DFT results

* V_O defect in the interface region of a-HfO2 on a-In2O3, site with 1 Hf and 2 In neighbors in amorphous In2O3, 0.5 Å away from interface 2: HISS (remark: one site in one model; shallow levels aren't counted; a nearby site is lower; a lower state of another sort isn't counted; a lower structure may be missing) most stable charge state over the full E_F range of the a-In2O3 bandgap 2 e